L10 CoPt in P4/mmm, #123, (110) surface plane, 7.5 Å thick layer | PBEsol | average distance from each atom to its closest neighbor 2.539 Å | film thickness (nucleus to nucleus) 5.613 Å | separation of the closest pair of atoms 2.521 Å
HfZrCN in R3m, #160, (11-20) surface plane, 4.9 Å thick layer | PBEsol | average distance from each atom to its closest neighbor 2.212 Å | film thickness (nucleus to nucleus) 3.300 Å | separation of the closest pair of atoms 2.171 Å
epsilon-InSe in P-6m2, sheet, 1 layer | PBE+D3(BJ) | average distance from each atom to its closest neighbor 2.656 Å | geometric thickness (center to center of the outermost atoms) 5.385 Å | lattice constant a 4.013 Å
HfGeO4 in I41/a, (101) surface, 8.8 Å film | PBEsol | average distance from each atom to its closest neighbor 1.822 Å | film thickness (nucleus to nucleus) 8.250 Å | separation of the closest pair of atoms 1.740 Å
MgSiN2 in P3m1, #156, (11-20) surface plane, 6.2 Å thick layer | PBEsol | average distance from each atom to its closest neighbor 1.764 Å | film thickness (nucleus to nucleus) 5.181 Å | separation of the closest pair of atoms 1.633 Å
ThPd2Si2, (100) film, about 10 Å thick, with Ni for the outermost Pd | PBEsol | average distance from each atom to its closest neighbor 2.475 Å | geometric thickness (center to center of the outermost atoms) 8.392 Å | separation between a replacement atom and the closest atom in the rest of the thin film 2.268 Å
B2 FeRh in Pm-3m, (110) surface, 6.3 Å film | PBEsol | average distance from each atom to its closest neighbor 2.539 Å | film thickness (nucleus to nucleus) 4.274 Å | separation of the closest pair of atoms 2.499 Å
ScPO4 in I-4, #82, (100) surface plane, 8.6 Å thick layer | PBE | average distance from each atom to its closest neighbor 1.603 Å | film thickness (nucleus to nucleus) 8.257 Å | separation of the closest pair of atoms 1.476 Å